{"formula": "CoPt2", "sg": "P-62m", "case": "Ni substituting for Pt (12-fold site), 1 in 18", "xc": "r2SCAN", "ΔE_sub [eV]": 0.0}